{"compound": "Te2SbAsI2", "space_group": "Pm", "method": "DFT (LDA)", "highest zone-centre vibration of the computed cell [cm⁻¹]": 200.7}
{"compound": "Si2GeS6", "space_group": "Fdd2", "method": "DFT-r2SCAN", "highest zone-centre vibration of the computed cell [cm⁻¹]": 597.3, "energy of mixing from GeS2 and SiS2 in the Fdd2 structure [meV/atom]": -3.731}
{"compound": "VCsOBr2Cl2", "space_group": "C2", "method": "DFT-r2SCAN", "highest zone-centre vibration of the computed cell [cm⁻¹]": 1067}
{"compound": "Al3Co3V2NbLi3", "space_group": "Imm2", "method": "DFT-HSE06", "highest zone-centre vibration of the computed cell [cm⁻¹]": 565.0, "energy of mixing from LiNbCoAl and LiVCoAl in the F-43m structure [meV/atom]": 10.36}
{"compound": "GaBaKO3", "space_group": "C2/m", "method": "DFT-PBEsol", "highest zone-centre vibration of the computed cell [cm⁻¹]": 704.2}
{"compound": "CeNaS2", "space_group": "R-3m", "method": "PET-OMat-S (machine-learned potential)", "highest zone-centre vibration of the computed cell [cm⁻¹]": 241.8}
{"compound": "Ag2In4Ni2Bi3Sb", "space_group": "C2", "method": "DFT-PBEsol", "remark": "doubtful: the cells may differ in a second way, such as a distortion that only some of them made, so their differences needn't come from the stated change", "highest zone-centre vibration of the computed cell [cm⁻¹]": 160.9}
{"compound": "SnSi", "space_group": "Amm2", "method": "GFN1-xTB (tight binding)", "highest zone-centre vibration of the computed cell [cm⁻¹]": 474.1}
{"compound": "Ta4Sr2Pb5BaO18", "space_group": "P-6", "method": "DFT-HSE06", "highest zone-centre vibration of the computed cell [cm⁻¹]": 821.5, "energy of mixing from Ba3SrTa2O9 and Pb3SrTa2O9 in the P63/m structure [meV/atom]": -6.119}
{"compound": "Ca2K2IBr5", "space_group": "P1", "method": "DFT-HSE06", "highest zone-centre vibration of the computed cell [cm⁻¹]": 208.3, "energy of mixing from KCaBr3 and KCaI3 in the R-3 structure [meV/atom]": 3.411}
{"compound": "Sn3La2SiSb2", "space_group": "Fmmm", "method": "DFT-r2SCAN", "highest zone-centre vibration of the computed cell [cm⁻¹]": 151.5}
{"compound": "WMoS2Se2", "space_group": "Cm", "method": "r²SCAN+D3(BJ)", "highest zone-centre vibration of the computed cell [cm⁻¹]": 432.9, "energy of mixing from MoSSe and WSSe in the Cm structure [meV/atom]": -2.444}